Simulation summary

Q: What does DFT (PBE) give for the (110) surface of Co2ZnGe (Fm-3m) (6.0 Å film) (remark: doubtful: it includes the strain energy of another functional's geometry)?
A: The surface energy is 1.28 J/m².

Q: What does DFT-LDA give for WHf₃O₈ (100) (Cmmm) (3.4 Å thick film) (remark: doubtful: it includes the strain energy of another functional's geometry)?
A: The surface energy is 2.09 J/m².

Task: estimate the DFT (PBE) result for InYN₂ (110) (P4/mmm) (4.8 Å thick film).
Answer: surface energy 0.76 J/m²

Task: estimate the DFT (PBE) result for Al₂PAs (112̄0) (P3m1) (4.0 Å thick film).
Answer: surface energy 0.60 J/m²

Q: What does DFT (PBEsol) give for Al₄CoLa (001) (Pmma) (6.9 Å thick film)?
A: The surface energy is 1.30 J/m².

Task: estimate the DFT-LDA result for the (010) surface of ZrTiSi4 (Amm2) (7.2 Å film) (remark: doubtful: it includes the strain energy of another functional's geometry).
Answer: surface energy 2.32 J/m²

Task: estimate the SevenNet-0 (machine-learned potential) result for SnFe₃ (110) (Fm3̄m) (4.2 Å thick film).
Answer: surface energy 1.14 J/m²

Task: estimate the PET-OMat-S+D3(BJ) (machine-learned potential) result for AlGa₂As₂Sb (100) (I4̄m2) (6.3 Å thick film).
Answer: surface energy 0.81 J/m²

Q: What does PET-OMAD-S (machine-learned potential) give for NbHfCN (112̄0) (R3m) (4.8 Å thick film)?
A: The surface energy is 3.16 J/m².

Task: estimate the r2SCAN meta-GGA result for AlGa₂BAs₄ (112̄0) (P3m1) (3.8 Å thick film) (remark: doubtful: it includes the strain energy of another functional's geometry).
Answer: surface energy 0.44 J/m²

Q: What does DFT (PBEsol) give for Ga₂AlIn₃P₃As₃ (101̄0) (P31m) (6.2 Å thick film) (remark: doubtful: it includes the strain energy of another functional's geometry)?
A: The surface energy is 0.56 J/m².

Task: estimate the PBE+D3 result for Zn₂CdTe₃ (112̄0) (P3m1) (6.5 Å thick film) (remark: doubtful: it includes the strain energy of another functional's geometry).
Answer: surface energy 0.40 J/m²

Q: What does r2SCAN meta-GGA give for GeSc₂SeTe₃ (010) (Imm2) (8.7 Å thick film)?
A: The surface energy is 0.32 J/m².

Q: What does MACE-MPA-0 (machine-learned potential) give for InCu₂AlO₄ (112̄0) (P3̄m1) (7.8 Å thick film)?
A: The surface energy is 0.71 J/m².

Q: What does DFT (PBE) give for GaHf₂ (101) (I4/mcm) (10.4 Å thick film)?
A: The surface energy is 1.81 J/m².

Task: estimate the MACE-MPA-0 (machine-learned potential) result for Ti₂CO (112̄0) (R3̄m) (9.0 Å thick film).
Answer: surface energy 2.65 J/m²